Simulation summary

| compound | case | theory | remark | result |
|---|---|---|---|---|
| ZB gallium monoarsenide | B-for-Ga substitution next to a Mg-for-Ga substitution, charge -1, atom: As with 1 B at 2.13 Å, 2 Ga at 2.46 Å and 1 Mg at 2.56 Å, 2.1 Å from the defect | r2SCAN ΔSCF | such values missed their lab check; one k-point can split like atoms by about 0.3 eV | As 3d core-level binding energy shift from the defect-free crystal -0.44 eV; initial-state As 3d binding-energy shift with respect to the pristine crystal -0.52 eV; ΔEB(As 3d) due to final-state effects (vs. the pristine host) 0.08 eV |
| Al₂O₃/In₀.₅Ga₀.₅As(110) | As atom (bonded to 1 Si at 2.42 Å, 1 Ga at 2.49 Å and 1 In at 2.67 Å; bonded to the added Si; 0.6 Å into the In0.5Ga0.5As from the interface) at a Ga dangling bond (backed by three As) with Si in place of the Ga (charge +1; spin moment 1 μB; 1.0 Å into the In0.5Ga0.5As from the interface) in a stack | PBEsol ΔSCF on HSE06 geometries | atoms' shifts narrowly missed their lab check; one small model of the interface; the alloy is an ordered stand-in; the mean of any spin-split line | ΔBE(As 3d) vs. the interior average of defect-free In₀.₅Ga₀.₅As 0.24 eV |
| CuAu-type In₀.₅Ga₀.₅As | Be-for-Ga substitution next to an As vacancy, In and Ga in alternate (001) planes (the real alloy is mostly random), charge +2, atom: As with 1 Be at 2.21 Å, 1 Ga at 2.48 Å and 2 In at 2.62 Å, 2.2 Å from the defect | HSE06 ΔSCF on r2SCAN geometries | such values missed their lab check; one k-point can split like atoms by about 0.3 eV | As 3d core-level binding energy shift from the defect-free crystal 0.20 eV |
| Al₂O₃ film on the As-terminated GaAs(001) substrate | As atom (bonded to 1 As at 2.52 Å and 2 Ga at 2.52 to 2.55 Å; 1.5 Å from the defect's centre; 0.8 Å into the GaAs from the interface) at an As dangling bond (backed by two Ga) with added Cl (charge 0; 0.5 Å into the GaAs from the interface) in a stack | r2SCAN ΔSCF on HSE06 geometries | atoms' shifts narrowly missed their lab check; one small model of the interface; the passivant doesn't stay bonded at the defect; the defect has rebonded away from its first site | As 3d core-level shift relative to the same atom in the defect-free structure -0.04 eV |